{"formula": "β-gallia", "case": "interstitial P (Pᵢ), q = +5, defect density 1×10²⁰ cm⁻³, without phonon-carrier scattering, orientational average", "xc": "PBEsol (partly with r2SCAN force constants) + T-matrix and Boltzmann transport", "remark": "the same calculation in r2SCAN missed its lab check on dopants that give free carriers; the defect's scattering is probably a little low; rough, as a distortion around the defect is nearly unstable", "lattice thermal conductivity at 200 K [W/(m K)]": 10.1, "lattice thermal conductivity at 400 K [W/(m K)]": 6.65, "lattice thermal conductivity at 600 K [W/(m K)]": 5.10}
{"formula": "cubic BN (F-43m) with Mg on 6.25% of the B sites (5.3×10²¹ cm⁻³)", "case": "periodic array of neutral dopants, at the undoped r2SCAN lattice, no spin-orbit coupling", "xc": "r2SCAN", "remark": "not checked against measurements", "Fermi level below the valence band edge (undoped host with as many holes in rigid bands) [eV]": 0.505, "density of states at the Fermi level (undoped host with as many holes in rigid bands) [per eV per cm³]": 1.6e+22}
{"formula": "cassiterite (stannic oxide)", "case": "N substitutional on O (N_O), total magnetic moment 2 μB for q = +3 and 1 μB for q = +2", "xc": "HSE06", "remark": "it has rearranged away from the named sites; one charge is never the lowest (negative U); from an extrapolated curve; such barriers missed their lab check, and real ones can be far lower", "classical capture barrier from the configuration-coordinate curves (electron capture at charge +3) [eV]": 0.04}
{"formula": "bixbyite In2O3", "sg": "Ia-3", "case": "Ga on In's site next to Zn on In's site, charge 0, spin 1/2, on the In site with 6 O at a mean 2.18 Å and the In site with 6 O at a mean 2.19 Å, about C1 symmetry, nucleus: Ga with 6 O at 1.97 to 2.12 Å, part of the defect, 2.12 Å from the atom with the most spin", "xc": "r2SCAN on HSE06 geometries", "remark": "a lower, rearranged state exists; the isotropic part lacks core polarization; in a test radical the isotropic part was over 25% off the all-electron value", "isotropic ⁶⁹Ga hyperfine coupling a [MHz]": -43.9, "axial ⁶⁹Ga hyperfine coupling b (A∥ = a + 2b) [MHz]": 0.78}
{"formula": "monoclinic zirconium oxide", "case": "Cl-Nb pair (Cl_O–Nb_Zr), charge -1, spin 1/2, on the O site with 3 Zr at a mean 2.09 Å, about C1 symmetry, nucleus: Cl with 1 Nb at 2.39 Å, 2 Zr at 2.45 to 2.61 Å and 3 O at 2.64 to 2.72 Å, part of the defect, 2.39 Å from the atom with the most spin", "xc": "HSE06", "remark": "the isotropic part lacks core polarization; in a test radical the isotropic part was over 25% off the all-electron value", "principal ³⁵Cl hyperfine value (smallest in size) [MHz]": -0.39, "principal ³⁵Cl hyperfine value (middle in size) [MHz]": 0.80, "principal ³⁵Cl hyperfine value (largest in size) [MHz]": -2.95}
{"formula": "ferroelectric lithium tantalate", "case": "interstitial Pt (Ptᵢ)", "xc": "r2SCAN", "distance from the Pt atom to its nearest neighbour, O (charge 0) [Å]": 1.97, "distance from the Pt atom to its nearest neighbour, O (charge -2) [Å]": 2.21}
{"formula": "(101)-oriented α-cristobalite SiO₂ with a single-silanol surface concentration of 4.9 × 10¹⁴ cm⁻²", "case": "O atom (in C2H6ClO3Si; bonded to O and Si) of the adsorbed product of the step O-SiMe2Cl* + O3 → O-SiMeCl(OOOMe)* (earlier: SiMe2Cl2 binds at O-H and loses Cl as HCl), at a coverage of 0.61/nm²", "xc": "r2SCAN ΔSCF on r2SCAN+rVV10 geometries", "remark": "not checked against measurements; the product may have lower forms; less sure, as electrons probably drifted into a level that the hole pulls down", "core-level O 1s binding-energy shift (relative to O bonded to O in gaseous O3) [eV]": -2.95, "final-state (screening) part of the O 1s shift (relative to O bonded to O in gaseous O3) [eV]": -1.72}
{"formula": "non-polar orthorhombic (Pbcn) HfO2 with Ba on 3.12% of the cation sites and W on 3.12% of the cation sites", "case": "stress-free, one quasi-random Hf30BaWO64 cell", "xc": "r2SCAN+rVV10", "remark": "not checked against measurements", "shortest edge of the pseudocubic cell [Å]": 4.921, "middle edge of the pseudocubic cell [Å]": 5.214, "longest edge of the pseudocubic cell [Å]": 5.714}